DFT results

According to MS2, a sheet of Mo2S3Se (remark: doubtful) has an electron affinity of 4.60 eV.
According to DFT-r2SCAN, a 2D sheet of Ga3 S1 Se1 Te1 (biaxial in-plane strain ε = +1.5%) has an electron affinity of 3.96 eV.
According to DFT-PBE, a 2D sheet of Se1 Te1 Ti1 (remark: doubtful) has an electron affinity of 5.19 eV.
At the DFT-PBEsol level, a sheet of Ga4Te2SeS (remark: doubtful) shows an electron affinity of 4.07 eV.
At the DFT-PBEsol level, a 2D sheet of Hf2 Se6 Ti1 shows an electron affinity of 5.33 eV.
According to DFT-r2SCAN, a 2D sheet of O2 Pt1 has an electron affinity of 5.31 eV.
According to PBE0@PBE, a sheet of WS2 has an electron affinity of 3.14 eV.
At the HSE06@PBE level, a 2D sheet of Hf2 Pt1 S5 Se1 (ε<sub>yy</sub> = +2%, other strain components zero, y in-plane and ⊥ shortest lattice vector) (remark: doubtful) shows an electron affinity of 4.63 eV.